Relaxed structures from a DFT study of Al substituting for Ni at the (111) twin boundary in MnP-type NiSi

They can include metastable forms and reference structures, such as a clean host or a free molecule. Learned potentials proposed many of the starting structures, and made any amorphous part.

A periodic cell (AlNi119Si120), relaxed in r2SCAN with the first 42 atoms held:
240
Lattice="10.3848 6.2326 0 -7.9396 6.2326 0 0 0 25.4229" pbc="T T T"
Ni 0.103 1.314 0
Ni -0.793 5.013 0
Ni 5.316 5.013 0
Ni -1.729 7.547 0
Ni 4.38 7.547 0
Ni 3.484 11.246 0
Si -4.029 7.242 1.133
Si 2.079 7.241 1.133
Si 8.188 7.241 1.133
Ni 2.18 2.553 1.3
Si -0.035 3.245 1.3
Si -2.482 4.264 1.333
Si 3.626 4.264 1.333
Ni 0.349 8.785 1.3
Ni 6.457 8.785 1.3
Si -1.867 9.478 1.3
Si 4.241 9.478 1.3
Si 1.794 10.497 1.333
Ni -4.705 5.041 1.553
Ni 1.403 5.041 1.553
Ni 7.512 5.041 1.553
Si -6.441 6.582 1.653
Si -0.333 6.581 1.653
Si 5.776 6.581 1.653
Si -6.441 6.582 23.769
Si -0.333 6.581 23.769
Si 5.776 6.581 23.769
Ni -4.705 5.041 23.87
Ni 1.403 5.041 23.87
Ni 7.512 5.041 23.87
Ni 2.18 2.553 24.123
Si -0.035 3.245 24.123
Si -2.482 4.264 24.09
Si 3.626 4.264 24.09
Ni 0.349 8.785 24.123
Ni 6.457 8.785 24.123
Si -1.867 9.478 24.123
Si 4.241 9.478 24.123
Si 1.794 10.497 24.09
Si -4.029 7.242 24.29
Si 2.079 7.241 24.29
Si 8.188 7.241 24.29
Ni -2.553 6.248 2.482
Ni 3.558 6.249 2.483
Ni 9.668 6.248 2.477
Ni -1.69 2.523 2.751
Ni -3.525 8.759 2.757
Ni 2.586 8.76 2.754
Si 2.148 2.173 3.504
Si 0.316 8.405 3.498
Si 6.422 8.409 3.498
Ni 0.435 3.694 3.668
Ni -1.397 9.926 3.66
Ni 4.71 9.929 3.67
Si -4.282 5.481 3.81
Si 1.83 5.474 3.805
Si 7.937 5.477 3.802
Si -1.823 4.495 3.869
Si 4.294 4.5 3.882
Si 2.463 10.734 3.879
Ni -6.509 6.242 4.002
Ni -0.404 6.239 3.99
Ni 5.703 6.242 4
Si -0.293 1.534 4.241
Si -2.125 7.767 4.237
Si 3.985 7.771 4.241
Ni -4.374 7.477 4.995
Ni 1.736 7.478 4.974
Ni 7.837 7.474 4.977
Ni -3.536 3.74 5.235
Ni 2.586 3.736 5.236
Ni 0.75 9.975 5.225
Si -1.52 9.676 5.939
Si 0.333 3.432 5.951
Si 4.598 9.669 5.956
Ni -1.38 4.959 6.129
Ni 4.715 4.963 6.174
Ni 2.894 11.2 6.167
Si -6.092 6.726 6.318
Si 0.004 6.74 6.29
Si 6.113 6.733 6.309
Si -3.635 5.726 6.409
Si 2.456 5.73 6.39
Si 8.577 5.729 6.382
Ni -0.409 1.262 6.53
Ni -2.249 7.494 6.524
Ni 3.861 7.495 6.527
Si -2.132 2.767 6.722
Si 2.159 9.03 6.737
Si 3.986 2.793 6.762
Ni -0.094 8.756 7.425
Ni 1.734 2.489 7.46
Ni 6 8.725 7.465
Ni -5.355 4.983 7.728
Ni 0.719 4.999 7.722
Ni 6.852 4.982 7.708
Si -1.536 4.598 8.357
Si 2.767 10.939 8.45
Si 4.598 4.691 8.458
Ni 2.877 6.219 8.7
Ni 8.984 6.234 8.691
Si 0.015 1.753 8.821
Ni -3.187 6.195 8.78
Si 0.661 7.042 8.813
Si -1.837 8.042 8.754
Si 4.287 7.963 8.811
Si -5.458 6.977 8.91
Si 6.746 6.974 8.885
Ni -2.245 2.516 9.026
Ni 2.043 8.783 9.035
Ni 3.849 2.54 9.065
Si -3.959 4.037 9.234
Si 2.131 4.059 9.186
Si 0.332 10.307 9.193
Ni 4.146 9.926 9.945
Ni -0.162 3.734 9.979
Ni 5.992 3.72 9.962
Ni -7.218 6.229 10.199
Ni 5.017 6.215 10.206
Al -1.173 6.138 10.325
Si 2.82 5.883 11.045
Si 8.896 5.918 11.042
Ni 1.01 7.368 11.119
Ni 7.139 7.423 11.146
Si -3.509 5.848 11.156
Ni -5.108 7.428 11.195
Si 0.628 1.97 11.379
Si -1.83 2.984 11.415
Si 4.34 2.978 11.424
Ni 2.152 3.634 11.376
Ni -4.061 3.657 11.449
Si 4.905 8.173 11.381
Si 2.488 9.197 11.41
Ni 0.322 9.959 11.402
Si -1.151 8.351 11.518
Si -5.849 5.191 11.607
Si 6.48 5.229 11.588
Si 0.529 5.133 11.677
Ni -1.06 1.231 12.719
Ni -2.003 4.904 12.724
Ni 4.165 4.917 12.738
Ni -2.862 7.44 12.718
Ni 3.218 7.446 12.726
Ni 2.321 11.145 12.724
Si -5.763 5.224 13.868
Si 0.309 5.247 13.902
Si 6.447 5.238 13.851
Si -1.822 2.989 14.032
Si 4.275 2.984 14.024
Ni -4.039 3.682 14.037
Ni 2.055 3.689 13.989
Si 2.45 9.215 14.027
Ni 0.228 9.911 13.995
Si 0.622 1.965 14.061
Si -1.21 8.197 14.104
Si 4.906 8.204 14.053
Ni -5.093 7.427 14.267
Ni 1.022 7.427 14.316
Ni 7.129 7.427 14.281
Si -3.354 5.889 14.388
Si 2.754 5.884 14.377
Si 8.861 5.883 14.367
Ni -7.244 6.214 15.211
Ni -1.142 6.226 15.249
Ni 4.974 6.221 15.207
Ni -0.155 3.7 15.49
Ni 5.945 3.711 15.472
Ni 4.118 9.937 15.48
Si -3.99 4.052 16.235
Si 2.119 4.053 16.206
Si 0.287 10.281 16.209
Ni -2.277 2.534 16.397
Ni 3.831 2.534 16.395
Ni 2.007 8.769 16.404
Si -5.501 6.983 16.526
Si 6.713 6.984 16.531
Si -0.029 1.726 16.61
Si 0.607 6.992 16.559
Si -1.865 7.982 16.632
Si 4.255 7.966 16.611
Ni -3.271 6.223 16.732
Ni 2.837 6.222 16.718
Ni 8.942 6.216 16.716
Si -1.55 4.689 16.984
Si 4.556 4.696 16.968
Si 2.727 10.927 16.972
Ni -5.397 4.989 17.714
Ni 0.715 4.983 17.711
Ni 6.819 4.983 17.703
Ni 1.692 2.492 17.954
Ni -0.134 8.73 17.97
Ni 5.972 8.722 17.968
Si -2.153 2.795 18.682
Si 3.955 2.795 18.678
Si 2.127 9.031 18.685
Ni -0.446 1.264 18.891
Ni -2.277 7.499 18.902
Ni 3.831 7.499 18.892
Si -3.67 5.731 19.04
Si 2.439 5.732 19.032
Si 8.545 5.729 19.029
Si -6.129 6.738 19.114
Si -0.019 6.733 19.119
Si 6.087 6.73 19.113
Ni -1.413 4.966 19.262
Ni 4.692 4.966 19.252
Ni 2.863 11.202 19.256
Si 0.294 3.435 19.47
Si -1.539 9.674 19.475
Si 4.569 9.672 19.473
Ni -3.554 3.741 20.191
Ni 2.552 3.742 20.184
Ni 0.722 9.976 20.189
Ni -4.402 7.481 20.438
Ni 1.709 7.479 20.44
Ni 7.814 7.478 20.435
Si -0.313 1.535 21.177
Si -2.143 7.771 21.183
Si 3.966 7.769 21.178
Ni -6.529 6.244 21.425
Ni -0.421 6.244 21.426
Ni 5.687 6.242 21.424
Si -1.832 4.499 21.54
Si 4.275 4.497 21.535
Si 2.445 10.731 21.538
Si -4.297 5.483 21.619
Si 1.811 5.481 21.618
Si 7.92 5.482 21.617
Ni 0.418 3.696 21.755
Ni -1.413 9.93 21.759
Ni 4.695 9.929 21.757
Si 2.129 2.178 21.923
Si 0.299 8.41 21.924
Si 6.406 8.408 21.924
Ni -1.702 2.527 22.668
Ni -3.534 8.761 22.67
Ni 2.576 8.76 22.67
Ni -2.556 6.247 22.94
Ni 3.551 6.246 22.937
Ni 9.66 6.247 22.938

A periodic cell (AlNi119Si120), relaxed in r2SCAN with the first 42 atoms held:
240
Lattice="10.3848 6.2326 0 -7.9396 6.2326 0 0 0 25.4229" pbc="T T T"
Ni 0.103 1.314 0
Ni -0.793 5.013 0
Ni 5.316 5.013 0
Ni -1.729 7.547 0
Ni 4.38 7.547 0
Ni 3.484 11.246 0
Si -4.029 7.242 1.133
Si 2.079 7.241 1.133
Si 8.188 7.241 1.133
Ni 2.18 2.553 1.3
Si -0.035 3.245 1.3
Si -2.482 4.264 1.333
Si 3.626 4.264 1.333
Ni 0.349 8.785 1.3
Ni 6.457 8.785 1.3
Si -1.867 9.478 1.3
Si 4.241 9.478 1.3
Si 1.794 10.497 1.333
Ni -4.705 5.041 1.553
Ni 1.403 5.041 1.553
Ni 7.512 5.041 1.553
Si -6.441 6.582 1.653
Si -0.333 6.581 1.653
Si 5.776 6.581 1.653
Si -6.441 6.582 23.769
Si -0.333 6.581 23.769
Si 5.776 6.581 23.769
Ni -4.705 5.041 23.87
Ni 1.403 5.041 23.87
Ni 7.512 5.041 23.87
Ni 2.18 2.553 24.123
Si -0.035 3.245 24.123
Si -2.482 4.264 24.09
Si 3.626 4.264 24.09
Ni 0.349 8.785 24.123
Ni 6.457 8.785 24.123
Si -1.867 9.478 24.123
Si 4.241 9.478 24.123
Si 1.794 10.497 24.09
Si -4.029 7.242 24.29
Si 2.079 7.241 24.29
Si 8.188 7.241 24.29
Ni 3.557 6.25 2.481
Ni 9.667 6.249 2.48
Ni -2.552 6.251 2.482
Ni -1.693 2.526 2.752
Ni -3.524 8.76 2.754
Ni 2.584 8.762 2.754
Si 2.143 2.179 3.501
Si 0.309 8.41 3.498
Si 6.42 8.412 3.502
Ni 0.432 3.699 3.67
Ni -1.401 9.932 3.666
Ni 4.708 9.932 3.667
Si -4.284 5.482 3.803
Si 1.825 5.486 3.803
Si 7.934 5.483 3.804
Si -1.825 4.499 3.865
Si 4.288 4.502 3.882
Si 2.459 10.735 3.881
Ni -6.515 6.246 4.003
Ni -0.408 6.244 3.991
Ni 5.702 6.245 3.998
Si -0.297 1.538 4.237
Si -2.127 7.772 4.244
Si 3.982 7.773 4.242
Ni -4.381 7.482 4.981
Ni 1.731 7.491 4.975
Ni 7.834 7.482 4.985
Ni -3.535 3.746 5.238
Ni 2.57 3.747 5.237
Ni 0.745 9.974 5.231
Si -1.514 9.677 5.948
Si 0.319 3.438 5.956
Si 4.593 9.677 5.95
Ni -1.383 4.975 6.12
Ni 4.721 4.973 6.163
Ni 2.884 11.205 6.168
Si -6.107 6.744 6.313
Si 0.008 6.743 6.295
Si 6.111 6.741 6.308
Si -3.649 5.739 6.393
Si 2.462 5.745 6.383
Si 8.563 5.728 6.384
Ni -0.429 1.26 6.521
Ni -2.259 7.506 6.532
Ni 3.859 7.51 6.532
Si -2.121 2.802 6.744
Si 3.975 2.8 6.734
Si 2.152 9.039 6.741
Ni -0.108 8.731 7.449
Ni 1.706 2.503 7.48
Ni 6.004 8.732 7.457
Ni -5.372 4.988 7.712
Ni 0.735 4.998 7.729
Ni 6.85 4.992 7.72
Si -1.621 4.793 8.343
Si 4.622 4.713 8.446
Si 2.759 10.934 8.459
Ni 8.94 6.201 8.716
Ni -3.276 6.261 8.734
Ni 2.883 6.252 8.695
Si 0.02 1.616 8.794
Si -1.811 7.98 8.818
Si 4.295 7.992 8.817
Si -5.491 6.988 8.899
Si 0.65 7.01 8.867
Si 6.746 7.012 8.894
Ni 3.891 2.52 9.011
Ni -2.2 2.589 9.044
Ni 2.042 8.783 9.025
Si 2.289 4.094 9.142
Si -3.966 4.064 9.213
Si 0.305 10.269 9.217
Ni 5.971 3.709 9.962
Al -0.107 3.782 9.958
Ni 4.148 9.95 9.961
Ni -7.224 6.194 10.242
Ni -1.066 6.219 10.186
Ni 5.006 6.231 10.214
Si 2.785 5.905 11.043
Si -3.303 5.878 11.076
Si 8.871 5.869 11.073
Ni -5.045 7.435 11.137
Ni 1.06 7.479 11.117
Ni 7.124 7.4 11.156
Si 4.285 3.009 11.411
Ni -4.044 3.689 11.419
Ni 2.001 3.735 11.361
Si -1.192 8.202 11.384
Si 4.911 8.204 11.38
Si 2.485 9.252 11.417
Ni 0.25 9.916 11.425
Si 0.708 1.879 11.507
Si -1.898 2.917 11.553
Si -5.745 5.243 11.6
Si 6.446 5.211 11.591
Si 0.381 5.414 11.71
Ni 4.15 4.918 12.721
Ni -2.885 7.455 12.717
Ni 3.225 7.457 12.716
Ni 2.328 11.152 12.736
Ni -1.044 1.177 12.762
Ni -1.951 4.901 12.759
Si -5.748 5.213 13.86
Si 0.355 5.207 13.928
Si 6.46 5.21 13.854
Si 4.301 2.985 14.018
Ni -4.018 3.671 14.017
Ni 2.084 3.669 14.007
Si 2.469 9.215 14.024
Ni 0.251 9.896 14.025
Si 0.643 1.946 14.102
Si -1.8 2.968 14.083
Si -1.201 8.189 14.058
Si 4.917 8.192 14.055
Ni -5.074 7.416 14.276
Ni 1.027 7.416 14.279
Ni 7.142 7.406 14.283
Si -3.339 5.881 14.378
Si 2.772 5.881 14.376
Si 8.871 5.854 14.402
Ni -7.221 6.192 15.226
Ni -1.127 6.213 15.237
Ni 4.99 6.206 15.208
Ni -0.135 3.683 15.511
Ni 5.963 3.695 15.479
Ni 4.136 9.926 15.48
Si -3.972 4.044 16.221
Si 2.143 4.045 16.221
Si 0.3 10.27 16.229
Ni -2.262 2.518 16.41
Ni 3.849 2.527 16.396
Ni 2.016 8.755 16.398
Si -5.481 6.975 16.533
Si 0.623 6.976 16.537
Si 6.727 6.968 16.533
Si -0.01 1.706 16.628
Si -1.846 7.963 16.619
Si 4.266 7.954 16.606
Ni -3.256 6.211 16.728
Ni 2.854 6.21 16.726
Ni 8.959 6.201 16.741
Si -1.54 4.683 16.988
Si 4.577 4.687 16.972
Si 2.744 10.908 16.977
Ni -5.382 4.976 17.71
Ni 0.726 4.974 17.712
Ni 6.832 4.974 17.715
Ni 1.708 2.482 17.964
Ni -0.124 8.714 17.969
Ni 5.983 8.714 17.961
Si -2.142 2.787 18.691
Si 3.968 2.789 18.68
Si 2.136 9.02 18.683
Ni -0.435 1.254 18.902
Ni -2.266 7.491 18.897
Ni 3.844 7.491 18.892
Si -3.659 5.724 19.037
Si 2.45 5.725 19.035
Si 8.554 5.721 19.045
Si -6.117 6.724 19.114
Si -0.009 6.723 19.117
Si 6.098 6.726 19.116
Ni -1.403 4.959 19.265
Ni 4.705 4.96 19.257
Ni 2.873 11.191 19.259
Si 0.305 3.428 19.474
Si -1.528 9.662 19.476
Si 4.581 9.662 19.471
Ni -3.547 3.735 20.191
Ni 2.563 3.736 20.187
Ni 0.733 9.965 20.193
Ni -4.394 7.474 20.438
Ni 1.715 7.473 20.439
Ni 7.822 7.473 20.442
Si -0.306 1.533 21.184
Si -2.138 7.765 21.181
Si 3.971 7.765 21.179
Ni -6.523 6.24 21.425
Ni -0.415 6.238 21.427
Ni 5.693 6.239 21.426
Si -1.828 4.496 21.543
Si 4.281 4.496 21.539
Si 2.451 10.729 21.541
Si -4.292 5.478 21.619
Si 1.817 5.476 21.617
Si 7.925 5.475 21.62
Ni 0.424 3.692 21.758
Ni -1.408 9.924 21.76
Ni 4.7 9.925 21.756
Si 2.135 2.173 21.923
Si 0.303 8.403 21.925
Si 6.41 8.405 21.925
Ni -1.699 2.525 22.67
Ni -3.53 8.758 22.669
Ni 2.579 8.758 22.669
Ni -2.555 6.246 22.94
Ni 3.553 6.245 22.939
Ni 9.662 6.245 22.941

A periodic cell (AlNi119Si120), relaxed in r2SCAN with the first 42 atoms held:
240
Lattice="10.3848 6.2326 0 -7.9396 6.2326 0 0 0 25.4229" pbc="T T T"
Ni 0.103 1.314 0
Ni -0.793 5.013 0
Ni 5.316 5.013 0
Ni -1.729 7.547 0
Ni 4.38 7.547 0
Ni 3.484 11.246 0
Si -4.029 7.242 1.133
Si 2.079 7.241 1.133
Si 8.188 7.241 1.133
Ni 2.18 2.553 1.3
Si -0.035 3.245 1.3
Si -2.482 4.264 1.333
Si 3.626 4.264 1.333
Ni 0.349 8.785 1.3
Ni 6.457 8.785 1.3
Si -1.867 9.478 1.3
Si 4.241 9.478 1.3
Si 1.794 10.497 1.333
Ni -4.705 5.041 1.553
Ni 1.403 5.041 1.553
Ni 7.512 5.041 1.553
Si -6.441 6.582 1.653
Si -0.333 6.581 1.653
Si 5.776 6.581 1.653
Si -6.441 6.582 23.769
Si -0.333 6.581 23.769
Si 5.776 6.581 23.769
Ni -4.705 5.041 23.87
Ni 1.403 5.041 23.87
Ni 7.512 5.041 23.87
Ni 2.18 2.553 24.123
Si -0.035 3.245 24.123
Si -2.482 4.264 24.09
Si 3.626 4.264 24.09
Ni 0.349 8.785 24.123
Ni 6.457 8.785 24.123
Si -1.867 9.478 24.123
Si 4.241 9.478 24.123
Si 1.794 10.497 24.09
Si -4.029 7.242 24.29
Si 2.079 7.241 24.29
Si 8.188 7.241 24.29
Ni -2.553 6.247 2.484
Ni 3.556 6.247 2.481
Ni 9.665 6.248 2.485
Ni -1.693 2.525 2.756
Ni -3.524 8.758 2.756
Ni 2.581 8.758 2.756
Si 2.143 2.172 3.499
Si 0.312 8.405 3.501
Si 6.421 8.405 3.501
Ni 0.433 3.693 3.665
Ni -1.398 9.926 3.666
Ni 4.709 9.924 3.663
Si -4.285 5.476 3.805
Si 1.824 5.479 3.806
Si 7.933 5.479 3.808
Si -1.82 4.497 3.882
Si 4.289 4.498 3.877
Si 2.458 10.731 3.882
Ni -6.516 6.242 4.001
Ni -0.407 6.24 3.998
Ni 5.701 6.24 3.994
Si -0.298 1.536 4.246
Si -2.127 7.767 4.246
Si 3.977 7.764 4.24
Ni -4.378 7.476 4.979
Ni 1.723 7.476 4.989
Ni 7.835 7.478 4.987
Ni -3.537 3.738 5.238
Ni 2.577 3.737 5.229
Ni 0.745 9.969 5.235
Si 0.32 3.434 5.947
Si 4.587 9.657 5.944
Si -1.511 9.665 5.951
Ni -1.388 4.962 6.161
Ni 4.719 4.965 6.154
Ni 2.884 11.195 6.167
Si -6.099 6.726 6.308
Si 0.001 6.73 6.313
Si 6.115 6.722 6.307
Si -3.639 5.73 6.391
Si 2.458 5.722 6.389
Si 8.574 5.729 6.39
Ni -0.416 1.265 6.538
Ni -2.254 7.494 6.538
Ni 3.853 7.487 6.526
Si -2.127 2.795 6.74
Si 3.985 2.797 6.736
Si 2.151 9.027 6.746
Ni 1.728 2.491 7.452
Ni -0.106 8.722 7.465
Ni 5.996 8.712 7.454
Ni -5.362 4.965 7.692
Ni 0.734 4.979 7.716
Ni 6.859 4.976 7.713
Si -1.538 4.703 8.443
Si 4.598 4.684 8.435
Si 2.766 10.938 8.455
Ni -3.26 6.223 8.739
Ni 2.866 6.197 8.71
Ni 8.985 6.218 8.71
Si 0.024 1.733 8.815
Si -1.826 7.95 8.816
Si 4.288 7.922 8.8
Si -5.465 6.97 8.855
Si 0.643 6.981 8.89
Si 6.753 6.973 8.886
Ni -2.243 2.528 9.018
Ni 3.866 2.533 9.022
Ni 2.04 8.761 9.033
Si -3.96 4.041 9.194
Si 2.149 4.037 9.194
Si 0.344 10.291 9.205
Ni -0.142 3.728 9.935
Ni 6.021 3.702 9.915
Ni 4.163 9.892 9.887
Ni -1.085 6.206 10.213
Ni 5.021 6.188 10.202
Ni -7.152 6.262 10.245
Si -3.293 5.818 11.052
Si 2.798 5.859 11.062
Si 8.913 5.876 11.062
Ni 1.061 7.407 11.148
Ni 7.155 7.403 11.143
Si 0.471 2.038 11.323
Si -1.846 3.01 11.412
Si 4.406 3.134 11.392
Ni 2.115 3.619 11.394
Ni -4.042 3.652 11.402
Si -1.158 8.185 11.365
Si 4.926 8.152 11.372
Si 2.498 9.206 11.408
Ni 0.285 9.904 11.413
Si -5.906 4.984 11.625
Si 0.387 5.217 11.579
Si 6.489 5.209 11.579
Al -5.171 7.436 11.831
Ni -1.078 1.23 12.729
Ni -1.928 4.93 12.731
Ni 3.236 7.44 12.719
Ni -2.876 7.458 12.683
Ni 4.183 4.944 12.765
Ni 2.325 11.114 12.754
Si 0.361 5.221 13.844
Si 6.477 5.235 13.847
Si -5.747 5.271 13.864
Si -1.821 3.001 14.034
Si 4.313 3 14.032
Ni -4.041 3.701 14.001
Ni 2.085 3.671 14.008
Si -1.18 8.2 14.047
Si 2.468 9.192 14.034
Ni 0.258 9.916 14.018
Si 0.638 1.947 14.065
Si 4.919 8.204 14.054
Ni -5.038 7.429 14.317
Ni 1.035 7.414 14.279
Ni 7.141 7.433 14.276
Si -3.312 5.879 14.371
Si 2.767 5.881 14.386
Si 8.881 5.891 14.384
Ni -7.226 6.208 15.241
Ni -1.106 6.218 15.204
Ni 4.996 6.218 15.202
Ni -0.137 3.703 15.471
Ni 5.978 3.706 15.471
Ni 4.134 9.943 15.475
Si -3.974 4.046 16.215
Si 2.138 4.046 16.218
Si 0.308 10.283 16.224
Ni -2.255 2.533 16.399
Ni 3.855 2.526 16.399
Ni 2.021 8.763 16.398
Si 0.626 6.98 16.535
Si 6.73 6.985 16.528
Si -0.012 1.734 16.613
Si -5.499 6.985 16.576
Si -1.832 7.967 16.604
Si 4.269 7.966 16.605
Ni -3.257 6.225 16.704
Ni 2.858 6.216 16.723
Ni 8.958 6.218 16.73
Si -1.532 4.696 16.965
Si 4.58 4.689 16.965
Si 2.742 10.919 16.981
Ni -5.378 4.979 17.714
Ni 0.727 4.98 17.708
Ni 6.835 4.985 17.707
Ni 1.706 2.495 17.971
Ni -0.121 8.722 17.965
Ni 5.984 8.723 17.96
Si -2.141 2.797 18.68
Si 3.968 2.798 18.681
Si 2.137 9.029 18.683
Ni -0.436 1.266 18.896
Ni -2.268 7.5 18.885
Ni 3.842 7.497 18.89
Si -3.657 5.733 19.031
Si 2.449 5.731 19.033
Si 8.557 5.729 19.037
Si -6.119 6.732 19.12
Si -0.011 6.73 19.111
Si 6.099 6.733 19.111
Ni -1.406 4.968 19.251
Ni 4.705 4.968 19.253
Ni 2.874 11.198 19.262
Si 0.3 3.439 19.475
Si -1.527 9.671 19.468
Si 4.579 9.665 19.47
Ni -3.547 3.742 20.184
Ni 2.562 3.742 20.187
Ni 0.731 9.973 20.19
Ni -4.391 7.479 20.44
Ni 1.713 7.479 20.437
Ni 7.821 7.479 20.438
Si -0.306 1.537 21.18
Si -2.137 7.769 21.175
Si 3.969 7.768 21.178
Ni -6.524 6.243 21.427
Ni -0.415 6.242 21.423
Ni 5.692 6.243 21.423
Si -1.827 4.498 21.535
Si 4.281 4.499 21.537
Si 2.449 10.731 21.541
Si -4.292 5.481 21.618
Si 1.817 5.481 21.617
Si 7.923 5.481 21.618
Ni 0.425 3.696 21.758
Ni -1.408 9.928 21.754
Ni 4.7 9.929 21.755
Si 2.136 2.177 21.923
Si 0.302 8.408 21.924
Si 6.411 8.409 21.923
Ni -1.699 2.528 22.668
Ni -3.529 8.76 22.667
Ni 2.579 8.759 22.669
Ni -2.554 6.247 22.938
Ni 3.554 6.247 22.939
Ni 9.661 6.247 22.939
